Computed values

Within TASK, C6H6O7 (P2_12_12_1, orthorhombic) (at 0.5 GPa) (remark: doubtful) is found to have a directional harmonic mean hole mass ⟨1/mh*⟩⁻¹ of 7.841 m_e.

Within r²SCAN+SOC, MgWN2 (P63/mmc) is found to have a directional harmonic mean hole mass ⟨1/mh*⟩⁻¹ of 0.378 m_e.

monoclinic InNbO4 was studied in MGGAC, where its directional harmonic mean hole mass ⟨1/mh*⟩⁻¹ equals 2.000 m_e.

Within DFT-r2SCAN, Sc2AlGaN4 (Pm, monoclinic) (at 10 GPa) is found to have a directional harmonic mean hole mass ⟨1/mh*⟩⁻¹ of 0.463 m_e.

Within DFT-PBEsol, tetragonal PtS (-1.5% isotropic strain within the (001) plane) is found to have a directional harmonic mean hole mass ⟨1/mh*⟩⁻¹ of 0.294 m_e, an E_strain of 4.574 meV/atom and a mean in-plane normal stress in the tension-positive convention of -2.391 GPa.

Within DFT (LDA), SnHg2ZnTe4 (R3m, rhombohedral) is found to have a directional harmonic mean hole mass ⟨1/mh*⟩⁻¹ of 0.385 m_e.

Within DFT-r2SCAN, Sc2SbPO6 (R3m, rhombohedral) is found to have a directional harmonic mean hole mass ⟨1/mh*⟩⁻¹ of 4.891 m_e, a G_VRH of 31.07 GPa, a Young's modulus (Voigt–Reuss–Hill average) of 83.81 GPa, a VRH Poisson's ratio of 0.349 and a longitudinal sound velocity vl (polycrystalline) of 5.896 km s⁻¹.

Within HLE17, MgPb4SSe4 (I4/m, tetragonal) is found to have a directional harmonic mean hole mass ⟨1/mh*⟩⁻¹ of 0.307 m_e.

PbHg3STe3 (R3m, rhombohedral) was studied in MVS, where its directional harmonic mean hole mass ⟨1/mh*⟩⁻¹ equals 0.345 m_e.

Cs2NaScCl6 double perovskite (Fm-3m, cubic) (+1% isotropic strain within the (001) plane) was studied in DFT-r2SCAN (remark: doubtful), where its directional harmonic mean hole mass ⟨1/mh*⟩⁻¹ equals 1.812 m_e.

LiCdSeH (R-3m, rhombohedral) was studied in r²SCAN+rVV10, where its directional harmonic mean hole mass ⟨1/mh*⟩⁻¹ equals 0.700 m_e.

Within DFT-PBEsol, Y3CuO6 (P-1, triclinic) (remark: doubtful) is found to have a directional harmonic mean hole mass ⟨1/mh*⟩⁻¹ of 1.365 m_e.